According to HSE, the (001) surface of Cs2GeSe4 (space group C2/m) (ending in Se over Cs, from the bulk band edges) has an ionization energy of 5.0 eV.
According to r²SCAN, interstitial Cl (Cl$_{\mathrm{i}}$) diffusion in ZnSe (space group F$\bar{4}$3m, cubic) (zinc-blende, q=+1) has a migration barrier (in all three dimensions) of 0.59 eV.
According to r2SCAN+rVV10, the (1 1 2) surface of defect chalcopyrite CdGa$_{2}$Se$_{4}$ (top layer 1.5 Se (out of 2 Se), then CdGa$_{2}$ and, on the other side, top layer Se, then 0.5 Se (out of 2 Se) and Se) has a mean surface energy of 0.76 J/m², a filled surface states above valence top of 0.55 eV and a mean tensile surface stress averaged over directions of 0.6 N/m.
According to r²SCAN, interstitial Au (Au$_{\mathrm{i}}$) diffusion in Si$_{2}$N$_{2}$O (space group Cmc2$_{1}$, orthorhombic) (orthorhombic, q=-1) has a migration barrier (along [0 0 1]) of 0.58 eV.
At the HSE level, the (1 0 0) surface of Cu$_{2}$ZnGeSe$_{2}$S$_{2}$ (space group Fmm2, orthorhombic) (top layer a half layer of Cu$_{2}$S$_{2}$, then ZnGeSe$_{2}$, from the bulk band edges) shows an ionization energy of 5.9 eV.
According to r²SCAN, the (1 0 1) surface of KNaEuNbO$_{5}$ (space group P4/nmm, tetragonal) (top layer a half layer of Na, then 2 O, from the bulk band edges) has an electron affinity of 3.4 eV.
At the r²SCAN level, NpAsSe (space group P2$_{1}$/m, monoclinic) shows a magnetic moment of 0.0 μB per atom.
At the DD-RSH-CAM level, a Te-on-Cd antisite defect in Cd$_{3}$TeS$_{2}$ (space group Fdd2, orthorhombic) (site 16b, x/a = 0.02, y/b = 0.08, z/c = 0.51) shows a transition level above valence band (+2/+1) of 0.61 eV, a transition level below conduction band (+2/+1) of 1.49 eV, a transition level above valence band (+1/0) of 1.09 eV, a transition level below conduction band (+1/0) of 1.01 eV, a transition level above valence band (0/-1) of 1.77 eV and a transition level below conduction band (0/-1) of 0.33 eV.
At the r2SCAN+rVV10 level, the (10$\bar{1}$1) surface of NaHoSe$_{2}$ (space group R$\bar{3}$m, rhombohedral) (top layer a half layer of Na, then Se) (remark: 4f levels left out) shows a tensile surface stress averaged over directions of 0.2 N/m.
At the r2SCAN with HSE06 band edges level, Sn vacancy in TiSnO4 (space group Cmmm) (in the growth that favours it most) (remark: By its imaginary polar vibration the perfect crystal would distort at 0 K, and these numbers are for the undistorted form) shows a formation energy with Fermi level at valence band top (charge +2) of 5.23 eV, a formation energy with Fermi level at valence band top (charge +1) of 5.34 eV, a formation energy with Fermi level at valence band top (charge 0) of 6.48 eV, a formation energy with Fermi level at valence band top (charge -1) of 7.58 eV and a formation energy with Fermi level at valence band top (charge -4) of 11.01 eV.
According to HSE, a complex of Be replacing Al and Si replacing Al in wurtzite AlN (space group P6$_{3}$mc, hexagonal) has a transition level above valence band (+1/0) of 0.46 eV and a transition level below conduction band (+1/0) of 5.13 eV.
At the r2SCAN with HSE06 band edges level, Ce replacing Ca in titanite-type CaAlSiO$_{4}$F shows a transition level above valence band (-1/-2) of 7.17 eV, a transition level below conduction band (-1/-2) of 0.09 eV, a transition level above valence band (-2/-3) of 7.18 eV and a transition level below conduction band (-2/-3) of 0.08 eV.
At the r²SCAN level, the (1 1 0) surface of ScMn$_{4}$Al$_{8}$ (space group I4/mmm, tetragonal) (top layer a half layer of Mn, then 2 Al) shows a moment within spheres of topmost atoms (Mn) of 3.83 μB.
At the r²SCAN level, the (1 0 1) surface of Pt$_{5}$InP (space group P4/mmm, tetragonal) (top layer Pt, then Pt and Pt) shows a work function of 4.9 eV.
At the HSE level, Ca on Hf's site next to In on Hf's site in monoclinic HfO2 (space group P21/c) (remark: the host may rearrange around Ca_Hf–In_Hf(0); the host may rearrange around Ca_Hf(0)) shows a binding energy (positive if they attract) (Ca_Hf(0) + In_Hf(0) → Ca_Hf–In_Hf(0)) of 0.91 eV.
At the r2SCAN with HSE06 band edges level, Tm replacing Li in ordered LiTa$_{0.5}$Nb$_{0.5}$O$_{3}$ (space group R3, rhombohedral) (lattice site 3a (0 0 0), growth environment most favourable for its incorporation) (remark: further charges may be stable) shows a formation energy with Fermi level at valence band top (charge +2) of -6.42 eV and a formation energy with Fermi level at valence band top (charge +1) of -2.13 eV.
According to HSE, the (102) surface of AgBS2 (space group I-42d) (ending in S over Ag2B2S2, from the bulk band edges) has an ionization energy of 6.3 eV.
According to r2SCAN with HSE06 band edges, Al replacing Mg in Ba$_{3}$MgNb$_{2}$O$_{9}$ (space group P$\bar{3}$m1, trigonal) (growth conditions giving the lowest defect formation energy) (remark: further charges may be stable) has a formation energy with Fermi level in mid gap of -1.53 eV.
At the r2SCAN with HSE06 band edges level, a S vacancy in hexagonal ZnS (growth conditions giving the lowest defect formation energy) (remark: further charges may be stable) shows a formation energy with Fermi level at valence band top (charge +2) of -1.06 eV, a formation energy with Fermi level at valence band top (charge +1) of 0.90 eV, a formation energy with Fermi level at valence band top (charge 0) of 2.08 eV, a formation energy with Fermi level at valence band top (charge -1) of 5.11 eV, a formation energy with Fermi level at valence band top (charge -2) of 8.13 eV and a formation energy with Fermi level at valence band top (charge -3) of 12.40 eV.
At the r2SCAN with HSE06 band edges level, a Dy-on-Sr antisite defect in double perovskite Sr$_{2}$DyNbO$_{6}$ (remark: further charges may be stable) shows a zero phonon line (hole capture at charge 0) of 4.25 eV, a relaxation energy (hole capture at charge 0) of 0.93 eV, a mean phonon energy (hole capture at charge 0) of 77 meV, a lower bound on the Huang Rhys factor (hole capture at charge 0) of 12.2, a classical barrier to nonradiative capture (hole capture at charge 0) of 2.96 eV and an emission peak if radiative (hole capture at charge 0) of 3.32 eV.
At the r2SCAN+rVV10 with HSE06 band edges level, interstitial H in SrBiS$_{2}$F (space group P4/nmm, tetragonal) (growth conditions giving the lowest defect formation energy) (remark: By its imaginary polar vibration the perfect crystal would distort at 0 K, and these numbers are for the undistorted form) shows a formation energy with Fermi level at valence band top (charge +1) of -0.26 eV and a formation energy with Fermi level at valence band top (charge 0) of 0.96 eV.
According to r2SCAN with HSE06 band edges, N replacing O in Li$_{5}$TlO$_{4}$ (space group P4$_{2}$/nmc, tetragonal) (Wyckoff site 8g, x = 0.25, y = 0.64, z = 0.02) has a transition level above valence band (0/-1) of 2.21 eV and a transition level below conduction band (0/-1) of 1.10 eV.
At the HSE level, the (001) surface of MgV4O8 (space group C2) (ending in V2O2 over O, from the bulk band edges) shows an ionization energy of 5.2 eV.
According to r²SCAN, the (1 1 2) surface of D022 HfAl$_{3}$ (space group I4/mmm, tetragonal) (top layer HfAl$_{3}$, then HfAl$_{3}$) has an outer atoms move out from slab middle (Hf) of -0.07 Å.